We ran transition-state theory on HSE06-D3(BJ)//r2SCAN+rVV10 with a CCSD(T) cluster correction on the reaction AsH3(g) → AsH2* + H* (dissociative adsorption) at the two atoms of one dimer (bare Si and bare Si) on otherwise H-covered Si(001)-2×1 (2.36 nm² cell) (remark: r2SCAN+rVV10 missed its lab check on barriers) and found that its log10 of the reaction rate per free site in s⁻¹ from the gas at 1 Torr and 400 °C is 3.3, its log10 of the reaction rate per free site in s⁻¹ from the gas at 1 Torr and 600 °C is 3.2, its log10 of the reaction rate per free site in s⁻¹ from the gas at 1 Torr and 800 °C is 3.1, its log10 of the reaction rate per free site in s⁻¹ from the gas at 1 Torr and 1000 °C is 3.1, its common logarithm of the rate constant in s⁻¹ for the adsorbed reactant to cross the barrier at 400 °C is 8.3 and its common logarithm of the rate constant in s⁻¹ for the adsorbed reactant to cross the barrier at 600 °C is 9.3.